First-principles data

* the aqueous oxidation of the Si-Si bond of SiH(SiH3)2-SiH3 (a cluster model of silicon) by H2SO5, 3 further explicit waters, etchant at 1 mol/L, its parts already together, one-step oxidation: PBE0-D3(BJ)/SMD//B3LYP-D4 (remark: this method missed its lab check; the change with temperature is unreliable) per-bond log10 TST rate (rate in s⁻¹) for 1 M preassociated etchant at T = 80 °C -5.5, per-bond log10 TST rate (rate in s⁻¹) for 1 M preassociated etchant at T = 130 °C -4.3
* HCl-mediated Ge–O bond cleavage of GeH₃-OH in water, 3 additional explicit water molecules, 1 M preassociated etchant, associative pathway: ωB97M-V/C-PCM//B3LYP-D4 (remark: this method missed its lab check; the change with temperature is unreliable) per-bond log10 TST rate (rate in s⁻¹) for 1 M preassociated etchant at T = 80 °C 8.3
* the aqueous cleavage of the Si-N bond of Si(NH2)3-NHSiH3 (a cluster model of silicon nitride) by OH⁻, 3 further explicit waters, etchant at 1 mol/L, associative path: DLPNO-CCSD(T)/CBS//B3LYP-D4 plus ωB97M-V/SMD solvation (remark: this method missed its lab check; the change with temperature is unreliable; ωB97M-V's Si-N barriers are far below those from measured etch rates) log10 k (Eyring, per bond, k in s⁻¹, 80 °C, 1 M etchant) 0.8
* aqueous cleavage of the Si-Ge bond of Si(OSiH3)2(GeH3)-GeH3 (a cluster model of SiGe under its native oxide) by HF, 3 additional explicit H₂O, etchant at 1 mol L⁻¹, associative reaction path: r2SCAN-D4/SMD//B3LYP-D4 (remark: this method missed its lab check; the change with temperature is unreliable; ωB97M-V's barriers for Ge and SiGe are far above those from measured etch rates) log10 k (Eyring, per bond, k in s⁻¹, 80 °C, 1 M etchant) 2.4
* Si-Ge bond oxidation by H₂O₂ + NH₃ in water (SiGe, cluster model Si(GeH₃)(OH)₂-GeH₃), multi-step oxidation pathway, 3 extra explicit waters, 1 mol L⁻¹ pre-associated etchant: LC-ωPBE-D3(BJ)/SMD//B3LYP-D4 (remark: this method missed its lab check; the change with temperature is unreliable; ωB97M-V's barriers for Ge and SiGe are far above those from measured etch rates) per-bond log10 TST rate (rate in s⁻¹) for 1 M preassociated etchant at T = 80 °C 1.9
* Ge–H oxidation in GeH(SiH₃)F–H (SiGe model cluster) by HO₂⁻(aq), stepwise oxidation mechanism, 3 additional explicit waters, etchant concentration 1 mol/L: ωB97M-V/C-PCM//B3LYP-D4 (remark: this method missed its lab check; the change with temperature is unreliable; probably too high, as this functional overestimates saddles with a long O-O bond; ωB97M-V's barriers for Ge and SiGe are far above those from measured etch rates) log10 k (Eyring, per bond, k in s⁻¹, 80 °C, 1 M etchant) -5.4
* H₂O₂-mediated cleavage of the Zr–N bond in aqueous solution (O–O bond preserved, oxidised zirconium nitride surface modelled as a ZrF₃-NHZr(OH)₃ cluster), 3 additional explicit waters, etchant concentration 1 mol/L, via initial coordination of the entering group to the metal: PBE0-D3(BJ)/SMD//B3LYP-D4 (remark: this method missed its lab check; the change with temperature is unreliable; the metal has fewer neighbors than in many solids, so may react far more easily than its film; the metal may hold too few waters; ωB97M-V's barriers on metals are below measured ones; forms with a further bridge, which can be much lower, were left out) log10 k (Eyring, per bond, k in s⁻¹, 80 °C, 1 M etchant) 6.1
* the aqueous cleavage of the Si-O bond of Si(OSiH3)2(CH3)-OSiH3 (a cluster model of a low-k organosilicate) by HF2⁻ with NH4⁺, 3 further explicit waters, etchant at 1 mol/L, its parts already together, associative path: LC-ωPBE-D3(BJ)/SMD//B3LYP-D4 (remark: this method missed its lab check; the change with temperature is unreliable) per-bond log10 TST rate (rate in s⁻¹) for 1 M preassociated etchant at T = 80 °C 1.1
* the aqueous cleavage of the Ge-H bond of GeH(GeH3)2-H (a cluster model of germanium) by F⁻, 6 further explicit waters, etchant at 1 mol/L, direct path with no adduct: PBE0-D3(BJ)/SMD//B3LYP-D4 (remark: this method missed its lab check; the change with temperature is unreliable; ωB97M-V's barriers for Ge and SiGe are far above those from measured etch rates) log10 k (Eyring, per bond, k in s⁻¹, 80 °C, 1 M etchant) -11.4
* aqueous reaction between HF and GeH₃-H that breaks the Ge–H bond, microsolvated by 3 additional H2O, c(etchant) = 1 mol/L, direct path without an adduct: ωB97M-V/C-PCM//B3LYP-D4 (remark: this method missed its lab check; the change with temperature is unreliable; ωB97M-V's barriers for Ge and SiGe are far above those from measured etch rates) log10 k (Eyring, per bond, k in s⁻¹, 80 °C, 1 M etchant) -10.4
* Ge-Ge bond cleavage by HF in the germanium cluster model GeH₂(OH)-GeH₃ in water, 3 additional explicit H₂O, etchant at 1 mol L⁻¹, associative reaction path: ωB97M-V/C-PCM//B3LYP-D4 (remark: this method missed its lab check; the change with temperature is unreliable; ωB97M-V's barriers for Ge and SiGe are far above those from measured etch rates) log10 k (Eyring, per bond, k in s⁻¹, 80 °C, 1 M etchant) -12.5
* Ge-Si bond breaking by OH⁻(aq) in SiGe modeled as a GeF₃-SiH₃ cluster, 3 additional explicit H₂O, etchant at 1 mol L⁻¹, associative reaction path: r2SCAN-D4/SMD//B3LYP-D4 (remark: this method missed its lab check; the change with temperature is unreliable; ωB97M-V's barriers for Ge and SiGe are far above those from measured etch rates) log10 k (Eyring, per bond, k in s⁻¹, 80 °C, 1 M etchant) -8.1
* aqueous oxidation of the Si-Si bond of SiH(SiH3)2-SiH3 (a cluster model of silicon) by peracetic acid with HF, 3 extra waters included explicitly, relative to the preassociated etchant at 1 M, single-step oxidation path: r2SCAN-D4/SMD//B3LYP-D4 (remark: this method missed its lab check; the change with temperature is unreliable) per-bond log10 TST rate (rate in s⁻¹) for 1 M preassociated etchant at T = 80 °C -0.6
* the aqueous cleavage of the P-O bond of PH(O)(OCH2CH3)-OCH2CH3 by OH⁻, 3 further explicit waters, etchant at 1 mol/L, associative path: DLPNO-CCSD(T)/CBS//B3LYP-D4 plus ωB97M-V/SMD solvation (remark: this method missed its lab check; the change with temperature is unreliable) log10 k (Eyring, per bond, k in s⁻¹, 80 °C, 1 M etchant) 0.7
* aqueous-phase silicon–nitrogen bond hydrolysis assisted by H₃PO₄ in silicon nitride modeled as the Si(NHSiH₃)₃-NH₂ cluster, 3 additional explicit H₂O, etchant at 1 mol L⁻¹, associative reaction path: PBE0-D3(BJ)/SMD//B3LYP-D4 (remark: this method missed its lab check; the change with temperature is unreliable; ωB97M-V's Si-N barriers are far below those from measured etch rates) log10 k (Eyring, per bond, k in s⁻¹, 80 °C, 1 M etchant) 4.2, log10 k (Eyring, per bond, k in s⁻¹, 160 °C, 1 M etchant) 5.8
* the aqueous cleavage of the Ge-Si bond of GeH(GeH3)2-SiH3 (a cluster model of SiGe) by HF, 3 further explicit waters, etchant at 1 mol/L, direct path with no adduct: r2SCAN-D4/SMD//B3LYP-D4 (remark: this method missed its lab check; the change with temperature is unreliable; ωB97M-V's barriers for Ge and SiGe are far above those from measured etch rates) log10 k (Eyring, per bond, k in s⁻¹, 80 °C, 1 M etchant) -16.4